1. monoclinic SnGeSi2O8 [Pm, #6]: rigid-ion Morse (force field) cell volume per atom 9 Å³/atom
2. 15R-ZnS: optPBE-vdW relative total energy (P3m1 phase taken as zero) 1.29 meV atom⁻¹
3. TiRh3 [Pm-3m], +3.6% biaxial strain in the (110) plane: r2SCAN meta-GGA density 10.06 g/cm^3, average nearest-neighbor distance 2.651 Å, shortest Ti–X distance (X in the first shell) 2.651 Å, largest Ti–ligand distance in the first coordination shell 2.802 Å, (110) out-of-plane strain -1.999 %; vs experiment: unstrained TiRh3 (Pm-3m): density 10.51 g/cm³
4. Ti2ZrSe5Te [P3m1], +3% biaxial strain in the (0001) plane, other dimensions held: HSE06 hybrid DFT calculated band gap 0.0 eV
5. V2MoNi [P4/mmm]: DFT (PBEsol) cell volume per atom 13 Å³/atom
6. monoclinic intermetallic Ti5Mg2 [C2/m, #12], +1.5% [010] uniaxial strain: MS0 density of states within about 0.2 eV of the Fermi energy 1.249 states/eV per atom
7. Sr2Mo2CP2 [C2/m], +2% biaxial strain in the (100) plane, other dimensions held: DFT (PBEsol) density of states within about 0.2 eV of the Fermi energy 0.695 states/eV per atom, strain energy E_s 7.842 meV atom⁻¹, average in-plane stress (σ_xx + σ_yy)/2 (tensile > 0) 3.113 GPa
8. orthorhombic Si2GeSn [Pmm2, #25], (001)-plane biaxial strain: +3%: PET-OMAD-S (machine-learned potential) (remark: without LO-TO splitting) top zone-centre optical mode 426 cm^-1
9. orthorhombic CdMg4S3Te2 [Imm2, #44]: DFT-LDA (remark: doubtful: it includes the strain energy of another functional's geometry) ΔH_f -1.1 eV per atom
10. hexagonal Sb3Se3O [P63/m, #176]: r2SCAN meta-GGA ΔH_f -0.4 eV per atom
11. rhombohedral intermetallic K5CuBi2 [R-3m, #166]: DFT (PBEsol) (remark: doubtful) hole effective mass (harmonic mean over directions) 0.832 mₑ
12. monoclinic chromium tantalum niobium carbide (Cr2TaNbC4) [P2/m, #10]: r2SCAN+rVV10 ΔH_f -0.3 eV per atom
13. monoclinic zirconium selenide (ZrSe3) [P21/m, #11]: r2SCAN+rVV10 calculated E_g^dir 0.961 eV
14. AuPbBi [F-43m]: r2SCAN meta-GGA cell volume per atom 29 Å³/atom
15. Lu3NiAl3Ge2 [P-62m], on the lattice of Y3NiAl3Ge2: r2SCAN meta-GGA optical reflectance for 589 nm light 48.62 %, n at 589 nm 3.706, imaginary refractive index (589 nm) 2.590, n at 193 nm 1.076, imaginary refractive index (193 nm) 2.157
16. rhombohedral Cd5Zn2Se3Te4 [R3m, #160], applied [1-100]–[11-20] shear of +3.38%: HSE06 hybrid DFT calculated band gap 1.0 eV
17. trigonal Nb2Sn3SSe9 [P3m1, #156], +4.5% biaxial strain in (0001), no Poisson relaxation: DFT-LDA density of states within about 0.4 eV of the Fermi energy 0.393 states/eV per atom
18. monoclinic PbSi4O9 [C2, #5]: DFT (PBEsol) (remark: doubtful) hole effective mass (harmonic mean over directions) 2.509 mₑ
19. triclinic C10H8Cl2AgI2N2 [P-1, #2], (001)-plane biaxial strain: -1.2%: HSE06+D3(BJ) cell volume per atom 13 Å³/atom
20. calcite-type AlBO3 [R-3c, #167]: DFT (PBEsol) (remark: doubtful: two programs disagree under PBEsol) n at 193 nm 2.176, imaginary refractive index (193 nm) 0.021
21. pyrochlore Sc2Si2O7 [Fd-3m]: DFT (PBEsol) ΔH_f -3.3 eV per atom
22. ScNi2Pt2Au [Imm2], +0.8% biaxial strain in the (001) plane: PET-MAD-S 1.6 (machine-learned potential) strain energy E_s 1.438 meV atom⁻¹, average in-plane stress (σ_xx + σ_yy)/2 (tensile > 0) 1.821 GPa
23. Ag2POF5 [Imm2]: AM05 ΔH_f -1.7 eV per atom
24. triclinic C5H6N2O5 [P-1, #2]: rVV10 hole effective mass (harmonic mean over directions) 2.186 mₑ
25. tetragonal barium cadmium oxide (Ba2CdO3) [I4/mmm, #139], constrained to the Sr2CdO3 lattice: MS2 calculated E_g^dir 2.442 eV
26. monoclinic intermetallic Pd2Pt7AuAg [Cm, #8], (010)-plane biaxial strain: -0.5%: r2SCAN-L calculated band gap 0.0 eV
27. monoclinic vanadium rhenium selenide (VReSe4) [Cm, #8]: rVV10 calculated band gap 0.0 eV
28. monoclinic C8H6N2S6 [P21/c, #14], at 1.5 gigapascals: r2SCAN+D3(BJ) (remark: without LO-TO splitting) top zone-centre optical mode 3177 cm^-1
29. monoclinic intermetallic Fe2PtPd2Ni2 [C2/m, #12]: TM net spin moment 1.2 μB/atom
30. cubic lithium titanium rhodium germanide (LiTiRhGe) [F-43m, #216]: HSE06 hybrid DFT ΔH_f -0.9 eV per atom
31. alpha-Sr2VO4 [I4/mmm, #139]: DFT-LDA density of states within about 0.2 eV of the Fermi energy 0.328 states/eV per atom, near-E_F spin polarization 80.57 %, max. atomic spin moment m_s 0.679 Bohr magnetons
32. MgCu5Sn [P4/mmm]: r2SCAN meta-GGA density of states within about 0.2 eV of the Fermi energy 0.305 states/eV per atom